Calculated properties

At the DFT-r2SCAN level, the (100) surface of CaPtSi in P213 shows an E<sub>vac</sub> − E<sub>F</sub> of 3.6 eV.